First-principles data

## Nb₂O₅ (niobia) (space group Cm)
SevenNet-0+D3(BJ) (machine-learned potential) results
formation energy: -2.49 eV/atom
experiment: Nb2O5 (phase not stated): formation enthalpy = -455.2 kcal/mol (298 K, combustion calorimetry)